Computed values

formula	symmetry	theory	D(E) averaged from about 0.4 eV below to about 0.4 eV above EF [states/eV per atom]
Nb8Ni3Pd	C2/m, No. 12	MS-PBEl	0.833
γ-Ti3O5	-	DFT-r2SCAN	0.680